Formula & Space group & Case & Functional & Remark & E$_{b}$ to the dislocation (E$_{b}$ > 0 attractive), E$_{F}$ − E$_{VBM}$ = 0.69 eV [eV] & E$_{b}$ to the dislocation (E$_{b}$ > 0 attractive), E$_{F}$ − E$_{VBM}$ = 1.38 eV [eV] \\
\hline
silicon carbide (SiC) & #186 & boron on the silicon sublattice at a threading edge dislocation with b = 1/3⟨11-20⟩, 4H polytype, Burgers vector 1/3⟨11-20⟩, line along [0001], glide plane (1-100), lowest core structure found, one defect per 10.1 Å of line & r2SCAN & this method missed its lab check in Si; the core shifts or is rebuilt, so it depends on the defects' spacing; may not be converged with the cell's size; a better reconstructed core would probably bind less & 2.74 & 2.35 \\